OH-terminated α-cristobalite SiO2(101) with 4.9 single Si-OH groups per nm², band of the O-H stretch of OH bonded to Hf (the highest in wavenumber of 3 such; one mode per cell) at the reacting site before the step Hf-O-H* + TiCl4 → Hf-O-TiCl3* + HCl (earlier: HfCl4 binds at O-H and loses Cl as HCl, then H2O replaces the grafted group's Cl with OH, releasing HCl (three times)), 1.6 nm² per periodic cell by r2SCAN+rVV10 → mean bond distance of the stretching bonds 0.954 Å, interatomic force constant along the bond axis, from the Cartesian Hessian 53.3 eV/Å²